DFT results

Calculations on amorphous tin aluminum silicon gallium oxide (Al/(Sn+Al+Si+Ga) = 0.24, Si/(Sn+Al+Si+Ga) = 0.14, Ga/(Sn+Al+Si+Ga) = 0.11) with r²SCAN with HSE06's shift (remark: a learned potential made the glass) yield a calculated optical band gap (Tauc) of 3.03 eV and an optical constant n at 633 nm of 1.892.
Calculations on amorphous titanium bismuth oxide (Bi/(Ti+Bi) = 0.15) with r²SCAN+rVV10 (remark: a learned potential made the glass) yield a mass density (ρ) of 4.857 g/cc, an elastic modulus (E) of 110 GPa, an average cation coordination number of 5.75, a mean bond length ⟨d⟩ of 2.013 Å and a formation energy of -3.06 eV/atom.
With r²SCAN+rVV10, we obtain for amorphous Zn55Al23Sn15Ga7 oxide (remark: a learned potential made the glass) a mass density (ρ) of 5.199 g/cc, an elastic modulus (E) of 112 GPa, an average cation coordination number of 4.57, a mean bond length ⟨d⟩ of 1.957 Å and a formation energy of -2.04 eV/atom.
Calculations on amorphous aluminum magnesium yttrium oxide (Mg/(Al+Mg+Y) = 0.24, Y/(Al+Mg+Y) = 0.06) with r²SCAN with HSE06's shift (remark: a learned potential made the glass) yield a calculated optical band gap (Tauc) of 5.43 eV and an optical constant n at 633 nm of 1.694.
With r2SCAN meta-GGA, we obtain for amorphous aluminum hafnium silicon oxide (Hf/(Al+Hf+Si) = 0.12, Si/(Al+Hf+Si) = 0.12) (remark: a learned potential made the glass) a total dielectric constant (electronic + ionic) of 9.24.
With r²SCAN+rVV10, we obtain for amorphous silicon boron lanthanum strontium oxide (B/(Si+B+La+Sr) = 0.21, La/(Si+B+La+Sr) = 0.17, Sr/(Si+B+La+Sr) = 0.12) (remark: a learned potential made the glass) a mass density (ρ) of 3.468 g/cc, an elastic modulus (E) of 63.4 GPa, an average cation coordination number of 4.72, a mean bond length ⟨d⟩ of 1.994 Å and a formation energy of -3.10 eV/atom.
Calculations on amorphous silicon aluminum lanthanum oxide (Al/(Si+Al+La) = 0.28, La/(Si+Al+La) = 0.16) with HSE06 hybrid DFT (remark: a learned potential made the glass) yield a calculated band gap including tail states of 5.75 eV.
With r²SCAN with HSE06's shift, we obtain for amorphous Si50As20Te30 (remark: a learned potential made the glass) an optical constant n at 1550 nm of 3.421.
With r2SCAN meta-GGA, we obtain for amorphous In58Sn26W16 oxide (remark: a learned potential made the glass) a total dielectric constant (electronic + ionic) of 16.5.
With r²SCAN with HSE06's shift, we obtain for amorphous ITZO (In:Sn:Zn = 73:16:11) (remark: a learned potential made the glass) an optical constant n at 633 nm of 2.146.
With r²SCAN+rVV10, we obtain for amorphous Zn65Sn35 oxide (remark: a learned potential made the glass) a mass density (ρ) of 6.083 g/cc, an elastic modulus (E) of 107 GPa, an average cation coordination number of 4.85, a mean bond length ⟨d⟩ of 2.022 Å and a formation energy of -1.65 eV/atom.
With r2SCAN meta-GGA, we obtain for amorphous Ge–As–Se–S (41 at.% Ge, 26 at.% As, 20 at.% Se and 13 at.% S) (remark: a learned potential made the glass) a total dielectric constant (electronic + ionic) of 18.1.
With r²SCAN+rVV10, we obtain for amorphous Ge25Se61S14 (remark: a learned potential made the glass) a mass density (ρ) of 3.825 g/cc, an elastic modulus (E) of 13.1 GPa, an average coordination number Z of 2.50, a mean bond length ⟨d⟩ of 2.343 Å and a formation energy of -0.152 eV/atom.
With r²SCAN with HSE06's shift, we obtain for amorphous tantalum aluminum barium oxide (Al/(Ta+Al+Ba) = 0.33, Ba/(Ta+Al+Ba) = 0.17) (remark: a learned potential made the glass) a calculated optical band gap (Tauc) of 5.01 eV and an optical constant n at 633 nm of 1.899.
Calculations on amorphous hafnium tungsten germanium titanium oxide (W/(Hf+W+Ge+Ti) = 0.28, Ge/(Hf+W+Ge+Ti) = 0.12, Ti/(Hf+W+Ge+Ti) = 0.07) with r²SCAN with HSE06's shift (remark: a learned potential made the glass) yield a calculated optical band gap (Tauc) of 4.10 eV and an optical constant n at 633 nm of 2.003.
With r²SCAN with HSE06's shift, we obtain for amorphous In–Ge–Te (20 at.% In, 16 at.% Ge and 64 at.% Te) (remark: a learned potential made the glass; this method failed a lab check: Tauc gap, between like materials) a calculated optical band gap (Tauc) of 0.606 eV.